Computed values

DD-RSH-CAM gives 4H-SnS2 (+1.5% (0001) biaxial strain) a calculated min. direct gap of 2.643 eV. When unstrained SnS2 (CdI2 type, P-3m1) is measured, the smallest direct gap is 2.88 eV (single crystal, forbidden direct transitions, optical absorption).